CsPt2 (space group P6/mmm) by DFT-PBEsol -> crystallographic density D<sub>x</sub> 9.87 g/cm^3, electronic DOS g(E<sub>F</sub>) 1.48 per eV per atom
K2NiF4-type calcium orthosilicate by DFT (r2SCAN) -> crystallographic density D<sub>x</sub> 3.86 g/cm^3, E<sub>hull</sub> (compound itself excluded from the hull) 153 meV atom⁻¹, energy of cohesion 6.06 eV/atom; vs lab value: Ca2SiO4 (orthorhombic): density 2.97 g/cm³ (second of two orthorhombic forms listed)
NaHf2ZrN4 (space group R3m) by r2SCAN+rVV10 -> crystallographic density D<sub>x</sub> 8.87 g/cm^3, E<sub>hull</sub> (compound itself excluded from the hull) 51 meV atom⁻¹, energy of cohesion 6.70 eV/atom, electronic DOS g(E<sub>F</sub>) 0.16 per eV per atom
TiPt<sub>2</sub>MgO<sub>4</sub> (space group No. 12) by DFT (r2SCAN) -> crystallographic density D<sub>x</sub> 9.52 g/cm^3, E<sub>hull</sub> (compound itself excluded from the hull) 99 meV atom⁻¹, energy of cohesion 5.69 eV/atom, electronic DOS g(E<sub>F</sub>) 0.12 per eV per atom
cubic rubidium magnesium trichloride by r2SCAN+rVV10 -> crystallographic density D<sub>x</sub> 2.92 g/cm^3, E<sub>hull</sub> (compound itself excluded from the hull) -9 meV atom⁻¹, energy of cohesion 3.62 eV/atom; vs lab value: RbMgCl3 (6H, P63/mmc): density 2.77 g/cm³ (single crystal)
Rh<sub>7</sub>Y<sub>2</sub>Ba<sub>2</sub> (space group No. 164) by DFT-PBE -> crystallographic density D<sub>x</sub> 8.02 g/cm^3, energy of cohesion 5.16 eV/atom, electronic DOS g(E<sub>F</sub>) 0.88 per eV per atom
bismuth sesquioxide (space group No. 164) by r2SCAN+rVV10 -> crystallographic density D<sub>x</sub> 10.22 g/cm^3, E<sub>hull</sub> (compound itself excluded from the hull) 89 meV atom⁻¹, energy of cohesion 3.98 eV/atom; vs lab value: Bi2O3 (monoclinic, P21/c): cohesive energy 3.573 eV per atom (0 K); Bi2O3 (α (bismite), P21/c): density 9.371 g/cm³ (298 K, X-ray density)
rhombohedral double perovskite BiBa<sub>2</sub>SbO<sub>6</sub> by DFT (r2SCAN) -> crystallographic density D<sub>x</sub> 7.39 g/cm^3, E<sub>hull</sub> (compound itself excluded from the hull) -42 meV atom⁻¹, energy of cohesion 4.81 eV/atom
NiBi2 (space group P-3m1) by DFT (r2SCAN) -> crystallographic density D<sub>x</sub> 10.45 g/cm^3, E<sub>hull</sub> (compound itself excluded from the hull) 37 meV atom⁻¹, energy of cohesion 3.04 eV/atom, electronic DOS g(E<sub>F</sub>) 0.48 per eV per atom
SnNi<sub>4</sub>Lu (space group No. 216) by DFT (r2SCAN) -> crystallographic density D<sub>x</sub> 10.54 g/cm^3, E<sub>hull</sub> (compound itself excluded from the hull) 11 meV atom⁻¹, energy of cohesion 4.70 eV/atom, electronic DOS g(E<sub>F</sub>) 0.71 per eV per atom
hexagonal lanthanum oxysulphide (space group No. 164) by DFT (r2SCAN) -> crystallographic density D<sub>x</sub> 5.72 g/cm^3, E<sub>hull</sub> (compound itself excluded from the hull) -121 meV atom⁻¹, energy of cohesion 6.76 eV/atom; vs lab value: density 5730 kg/m³
PbNi<sub>2</sub>Ho<sub>2</sub> (space group No. 65) by DFT (r2SCAN) -> crystallographic density D<sub>x</sub> 10.69 g/cm^3, E<sub>hull</sub> (compound itself excluded from the hull) 0 meV atom⁻¹, electronic DOS g(E<sub>F</sub>) 0.58 per eV per atom